Computed values

PBEsol (partly with r2SCAN force constants) + T-matrix and Boltzmann transport gives a F dopant on a C site (F<sub>C</sub>) in 4H-SiC (space group P6<sub>3</sub>mc) (4H polytype, hexagonal (h) C site, neutral, 1 unpaired electron, F relaxed off the site, 1e20 defects/cm³) (remark: the same calculation in r2SCAN missed its lab check; leaves out scattering by the defect's spin or reorientation; from a small supercell, whose images affect the defect strongly; rough, as an atom is too loosely held to be harmonic) a mean defect-induced phonon scattering rate at 2 THz of 2.5 ns⁻¹, a mean defect-induced phonon scattering rate at 3 THz of 56 ns⁻¹, a mean defect-induced phonon scattering rate at 4 THz of 280 ns⁻¹, a mean defect-induced phonon scattering rate at 6 THz of 190 ns⁻¹, a mean defect-induced phonon scattering rate at 8 THz of 120 ns⁻¹ and a mean defect-induced phonon scattering rate at 12 THz of 110 ns⁻¹.

HSE06 (partly with r2SCAN force constants) + T-matrix and Boltzmann transport gives a substitutional Hf dopant (Hf<sub>C</sub>) in C (space group Fd-3m) (neutral, 1e20 defects/cm³) (remark: the same calculation in r2SCAN missed its lab check; from a small supercell, whose images affect the defect strongly) a mean defect-induced phonon scattering rate at 4 THz of 560 ns⁻¹, a mean defect-induced phonon scattering rate at 6 THz of 930 ns⁻¹, a mean defect-induced phonon scattering rate at 8 THz of 93 ns⁻¹, a mean defect-induced phonon scattering rate at 12 THz of 74 ns⁻¹, a mean defect-induced phonon scattering rate at 16 THz of 150 ns⁻¹ and a mean defect-induced phonon scattering rate at 24 THz of 150 ns⁻¹.